First-principles data

Calculations on monoclinic C₉H₁₆N₃O₂P [P2₁] with r2SCAN+rVV10 yield an average volume per atom of 8.2 A^3/atom.

With r2SCAN, we obtain for YPdZn [Cmcm] a Zn-site Vzz of 5.13 ×10²¹ V/m², an EFG asymmetry parameter η at the Zn site of 0.78, a size of the Zn NMR quadrupolar coupling CQ of 15.1 MHz and a highest Zn NQR frequency of 4.15 MHz.

Calculations on triclinic NaCu₂HfCl₈ [P1̄] with r2SCAN+U+rVV10 yield a size of the Cu NMR quadrupolar coupling CQ of 32.0 MHz, a highest Cu NQR frequency of 16.0 MHz, a Hf-site Vzz of -13.1 ×10²¹ V/m², an EFG asymmetry parameter η at the Hf site of 0.14, a size of the Hf NMR quadrupolar coupling CQ of 1065 MHz and a highest Hf NQR frequency of 228 MHz.

With r2SCAN, we obtain for La(SeO3)F [P21/c] a c-axis hole mass mh,c of 10 m_e and an effective mass of holes in the b direction of 16 m_e.